Calculated properties

GaN, defect pair of a nitrogen vacancy and gallium-site iron, charge +1, spin 5/2, about Cs symmetry, nucleus: Ga with 4 N at 1.94 to 1.97 Å, 3.18 Å from the atom with the most spin, mean of 2 alike by hybrid DFT (HSE06) (remark: the isotropic part lacks core polarization) → A_iso(⁶⁹Ga) 7.96 MHz, Ga-69 dipolar hyperfine constant A_dip (A∥ = A_iso + 2A_dip) 1.10 MHz
beta-Ga2O3, defect pair of a gallium vacancy and gallium-site aluminum, charge -1, spin 1, on the Ga site with 4 O at a mean 1.84 Å and the Ga site with 4 O at a mean 1.84 Å, about C2h symmetry, nucleus: Ga with 4 O at 1.82 to 1.86 Å, 4.28 Å from the atom with the most spin, mean of 2 alike by hybrid DFT (HSE06) (remark: the isotropic part lacks core polarization) → A_iso(⁶⁹Ga) -1.99 MHz, Ga-69 dipolar hyperfine constant A_dip (A∥ = A_iso + 2A_dip) 0.18 MHz